Calculated properties

DFT-HSE06 predicts that triclinic ZnGa2SeSTe2 (space group P1) (-3% biaxial strain in the (100) plane, other dimensions held) has a calculated smallest direct gap of 2.312 eV.
SevenNet-l3i5 (machine-learned potential) gives tetragonal Cs2BiOF5 (space group I4mm) an elastic constant C44 of 5.29 GPa, a Poisson's ratio (Hill average) of 0.304, a longitudinal speed of sound in a polycrystal of 1.966 km/s, a transverse speed of sound in a polycrystal of 1.044 km/s and an elastic Debye temperature of 120.0 K.
PET-MAD-S 1.6 (machine-learned potential) predicts that monoclinic AuAg (space group C2/m) has a volume of 17.6 Å³/atom.
MACE-MPA-0 (machine-learned potential) gives orthorhombic HfTa3Pt8 (space group Immm) a volume of 16.7 Å³/atom.
DFT-r2SCAN gives cubic ScLaNi4 (space group F-43m) an energy of formation of -0.33 eV/atom.
DFT-r2SCAN predicts that trigonal RbNiAsF6 (space group P3) has a largest spin moment on one atom of 1.729 μB.
DFT-PBEsol gives orthorhombic In4NAs3 (space group Pmm2) (on the lattice of In4NP3) (remark: without LO-TO splitting) a top optical phonon of 513 cm-1.
PET-MAD-S 1.6 (machine-learned potential) gives tetragonal AuAg3 (space group I4/mmm) a volume of 17.6 Å³/atom.
BLYP gives trigonal SrAs2O6 (space group P-31m) a highest zone-centre vibration of the computed cell of 681.9 cm⁻¹.
DFT-HSE06 gives tetragonal FeNi2ZnN (space group P4/mmm) a volume of 10.9 Å³/atom.
DFT-PBEsol predicts that orthorhombic HfZr3CN3 (space group Pmm2) has an energy of formation of -1.71 eV/atom.
PET-OMAD-S (machine-learned potential) gives orthorhombic Ti3N2O3 (space group Cmcm) a mean lattice thermal conductivity at 300 K of 9.077 W/(m K) and a mean lattice thermal conductivity at 300 K with a single isotope of each element of 9.107 W/(m K).